## CoNiGeSi (Pmn2₁, no. 31), superlattice with 2/2 periodicity
PET-OMat-S (machine-learned potential) results
VRH shear modulus G: 64.30 GPa
modulus of elasticity (Hill average): 170.0 GPa

## La₂PbSn₅ (Pmmm, no. 47)
PET-OMat-S (machine-learned potential) results
VRH shear modulus G: 27.12 GPa
modulus of elasticity (Hill average): 69.25 GPa
highest Γ-point phonon frequency of the simulation cell: 131.7 cm^-1
Voigt-Reuss-Hill Poisson ratio ν_VRH: 0.277
aggregate compressional wave velocity VP: 3.339 km s⁻¹
transverse wave speed cT in a polycrystalline solid: 1.856 km s⁻¹

## HfZrSiGeO₈ (P2, no. 3), superlattice with 2/2 periodicity
SevenNet-l3i5 (machine-learned potential) results
VRH shear modulus G: 85.46 GPa
modulus of elasticity (Hill average): 226.9 GPa
Voigt-Reuss-Hill Poisson ratio ν_VRH: 0.328
aggregate compressional wave velocity VP: 7.078 km s⁻¹
transverse wave speed cT in a polycrystalline solid: 3.583 km s⁻¹
Debye temperature ΘD from the average sound velocity: 548.5 K

## FeCoPt4Ni2 (Pmmm), 1 + 1 superlattice
EAM (force field) results
VRH shear modulus G: 57.97 GPa
modulus of elasticity (Hill average): 159.7 GPa
Voigt-Reuss-Hill Poisson ratio ν_VRH: 0.378
aggregate compressional wave velocity VP: 4.228 km s⁻¹
transverse wave speed cT in a polycrystalline solid: 1.874 km s⁻¹
Debye temperature ΘD from the average sound velocity: 269.6 K

## Al₂Ga₂P₂AsSb (Cm, no. 8), superlattice with 2/2 periodicity
GFN1-xTB (tight binding) results
VRH shear modulus G: 30.71 GPa
modulus of elasticity (Hill average): 79.80 GPa
highest Γ-point phonon frequency of the simulation cell: 405.8 cm^-1

## Cs₂SnGeI₄Br₂ (Pmmm, no. 47), superlattice with 1/1 periodicity
PET-OMat-S (machine-learned potential) results
VRH shear modulus G: 4.75 GPa
modulus of elasticity (Hill average): 12.89 GPa

## CsSc₂CAs (P4mm, no. 99)
PET-OMAD-S (machine-learned potential) results
VRH shear modulus G: 13.06 GPa
modulus of elasticity (Hill average): 34.62 GPa
C11: 77.83 GPa
C12: 39.77 GPa
C13: 12.56 GPa
C33: 40.25 GPa

## Zr₂Sn₂S₄SeTe₃ (Pm, no. 6), superlattice with 2/2 periodicity
SevenNet-0 (machine-learned potential) results
VRH shear modulus G: 9.79 GPa
modulus of elasticity (Hill average): 25.69 GPa
Voigt-Reuss-Hill Poisson ratio ν_VRH: 0.312
aggregate compressional wave velocity VP: 2.683 km s⁻¹
transverse wave speed cT in a polycrystalline solid: 1.404 km s⁻¹
Debye temperature ΘD from the average sound velocity: 153.7 K